Computed values

CrMnPd14 (P4/mmm) / r²SCAN / average Bader charge of Cr: 1.05 e / average Bader charge of Mn: 0.98 e / average Bader charge of Pd: -0.15 e
As2HfNbTe2 (Imm2) / r²SCAN / mean atoms-in-molecules (AIM) basin volume for Hf: 14.0 Å3 / mean atoms-in-molecules (AIM) basin volume for Nb: 14.6 Å3 / mean atoms-in-molecules (AIM) basin volume for As: 23.1 Å3 / mean atoms-in-molecules (AIM) basin volume for Te: 29.1 Å3
CeGdS2Se4 (Amm2) / r²SCAN+rVV10 / D(EF): 0.37 per eV per atom
Sc3Ni4Al2 (C2/m) / r²SCAN / ρ × λ (worst axis): 23.9 ×10⁻¹⁶ Ω m²
C12H10Cl2N6S2Zn (C2/c) / HSE / calculated energy band gap: 2.83 eV
Ga2Al2As2O9 (Pbam) / r²SCAN shifted to the HSE06 gap / static index of refraction (electronic only): 1.86 / ε_inf: 3.45 / n(589 nm): 1.89 / long-wavelength Δn: 0.013 / birefringence at 589 nm: 0.017 / Abbe number: 39
IrMn3 (P6_3/mmc) / r²SCAN / average Bader charge of Mn: 0.53 e / average Bader charge of Ir: -1.59 e
huntite-type B4Cr3O12Y / r²SCAN+U / local magnetic moment on Cr: 2.44 μB
Sr2RhAu3In4 (P-4m2) / r²SCAN / width of the hyperbolic region: 0.00 eV / interband ε2 averaged over 800–2500 nm: 39
Ba2Pd6SbP (R-3m) / r²SCAN / bulk modulus K: 89 GPa
AsErOZn (P4/nmm) / r²SCAN shifted to the HSE06 gap (remark: 4f levels left out) / calculated absorption edge offset above Eg: 0.64 eV / direct absorption onset at α = 10 μm⁻¹: 2.89 eV / direct optical absorption coefficient α at λ = 589 nm: 0.074 per μm / ideal solar cell efficiency η (thickness L = 0.5 μm, direct absorption): 10.7 %
Na2SiO2(OH)2·5H2O (P21) / r²SCAN with spin–orbit coupling / spin splitting of the valence band: 0.00 meV / energy separation of the spin-split conduction bands: 0.00 meV
Fe2Rh3 (C2/m) / r²SCAN / ρ × λ (worst axis): 25.1 ×10⁻¹⁶ Ω m²
AlGa2V6 (P-1) / r²SCAN / distance between nearest vanadium atoms: 2.53 Å / distance between the nearest vanadium and gallium atoms: 2.56 Å / distance between nearest aluminum atoms: 2.58 Å
Co2MnV (Fm-3m) / r²SCAN / saturation magnetic polarisation Js: 1.45 T / spin polarization of the density of states at the Fermi level: 74 %
NiRuP (P4/nmm) / r²SCAN / distance between the nearest ruthenium and phosphorus atoms: 2.27 Å / distance between the nearest nickel and phosphorus atoms: 2.30 Å
CoNi12V3 (P4/mmm) / r²SCAN / average Bader charge of V: 1.16 e / average Bader charge of Co: 0.26 e / average Bader charge of Ni: -0.31 e
C26H32B2N2P2 (P-1) / HSE / calculated energy band gap: 4.89 eV
AgAu7Ga2Sb2 (I4/mmm) / r²SCAN / reflectance (λ = 450 nm): 72 % / reflectance (λ = 550 nm): 80 % / reflectance (λ = 633 nm): 80 % / reflectance (λ = 650 nm): 80 %
VMo2Te6 (C2/m) / r²SCAN+rVV10 / V 3d orbital occupancy per atom: 3.8 / occupied V 3d band center relative to the Fermi level: -1.32 eV / Mo 4d orbital occupancy per atom: 5.4 / occupied Mo 4d band center relative to the Fermi level: -2.52 eV / Te 5s orbital occupancy per atom: 1.8 / occupied Te 5s band center relative to the Fermi level: -11.27 eV
Li3S2Se2V (Cmm2) / r²SCAN+rVV10 / V 3d orbital occupancy per atom: 3.8 / barycentre of the filled part of the V 3d band referenced to the valence band edge Ev: -2.06 eV / Se 4p orbital occupancy per atom: 4.7 / barycentre of the filled part of the Se 4p band referenced to the valence band edge Ev: -1.33 eV / S 3p orbital occupancy per atom: 4.8 / barycentre of the filled part of the S 3p band referenced to the valence band edge Ev: -1.87 eV
AsK2Tl (Pbcm) / r²SCAN+rVV10 / solar absorptance of an opaque sample: 67 % / visible transmittance T_vis at a film thickness of 10 nm: 43 % / width of the hyperbolic region: 0.00 eV / interband ε2 averaged over 800–2500 nm: 5.6
K3O6PaSn2 (P-3m1) / r²SCAN shifted to the HSE06 gap / direct absorption onset at α = 1 μm⁻¹: 4.10 eV / calculated absorption edge offset above Eg: 0.90 eV / direct absorption onset at α = 10 μm⁻¹: 4.14 eV / direct optical absorption coefficient α at λ = 589 nm: 0.00 per μm / ideal solar cell efficiency η (thickness L = 0.5 μm, direct absorption): 0.0 %
GeS5TaTl (P-1) / r²SCAN / mean atoms-in-molecules (AIM) basin volume for Tl: 32.1 Å3 / mean atoms-in-molecules (AIM) basin volume for Ge: 12.5 Å3 / mean atoms-in-molecules (AIM) basin volume for Ta: 12.1 Å3 / mean atoms-in-molecules (AIM) basin volume for S: 27.9 Å3
BaNiSr2 (Cmcm) / r²SCAN+rVV10 / imaginary part of the dielectric constant due to interband transitions at 0.5 eV: 50 / imaginary part of the dielectric constant due to interband transitions at 0.75 eV: 34 / imaginary part of the dielectric constant due to interband transitions at 1 eV: 25 / imaginary part of the dielectric constant due to interband transitions at 1.25 eV: 23 / imaginary part of the dielectric constant due to interband transitions at 1.5 eV: 20 / imaginary part of the dielectric constant due to interband transitions at 2 eV: 12
Pd4Pt4Rh (I4/mmm) / r²SCAN / D(EF): 1.19 per eV per atom
CoCs3O3 (Cmcm) / r²SCAN+U+rVV10 / ΔHf: -1.42 eV atom⁻¹
LaNiO3 (Pnma) / r²SCAN+U / ΔHf: -2.48 eV atom⁻¹
Rh2YZn (Fm-3m) / r²SCAN / calculated energy band gap: 0.00 eV
Ge5Ru3Sm2 (Ibam) / r²SCAN / ρ × λ (worst axis): 189 ×10⁻¹⁶ Ω m²
Sb5Y3Zr (P6_3/mcm) / r²SCAN+rVV10 / Y 4d orbital occupancy per atom: 2.1 / Zr 4d orbital occupancy per atom: 3.2 / occupied Zr 4d band center relative to the Fermi level: -2.33 eV / Sb 5s orbital occupancy per atom: 1.6 / occupied Sb 5s band center relative to the Fermi level: -9.46 eV / Sb 5p orbital occupancy per atom: 3.6
Fe4SbZr (F-43m) / r²SCAN / d ln M/d ln V: 0.65 / modulus of hydrostatic compression: 152 GPa